triclinic Sr4Hf4Pb4BiAs (space group P1, triclinic) was studied in GGA-PBE, where its formation energy equals -0.32 eV per atom.

Ge3BrI5 (space group P3m1) was studied in rVV10, where its formation energy equals -0.74 eV per atom.